Computed values

crystal, space group, method, result
Nb3Co4Ga2, "P-3m1, no. 164", DFT-r2SCAN, ratio of absorption cross-section to particle volume for a small sphere suspended in water at wavelengths of 400 to 700 nm 7.4 μm²/μm³; ratio of absorption cross-section to particle volume for a small sphere suspended in water at wavelengths of 700 to 1350 nm 3.1 μm²/μm³
In(TeO3)Cl, "P21/c, no. 14", r2SCAN+rVV10, 5p-projected electron count per Te site in the occupied bands 1.9; normalized first moment of the occupied Te 5p projected density of states about the VBM -4.15 eV; 3p-projected electron count per Cl site in the occupied bands 5.4; normalized first moment of the occupied Cl 3p projected density of states about the VBM -1.92 eV; 2p-projected electron count per O site in the occupied bands 5.0; normalized first moment of the occupied O 2p projected density of states about the VBM -2.64 eV
FrIF4, "I4/mcm, no. 140", DFT-r2SCAN, mean Bader basin volume V_Bader of Fr 41.6 Å³; mean Bader basin volume V_Bader of I 26.4 Å³; mean Bader basin volume V_Bader of F 18.3 Å³
CaZn2Sn2, "C2/m, no. 12", DFT-r2SCAN, wavelength of the reflectance dip 550 nm; dip reflectivity R_dip 58 %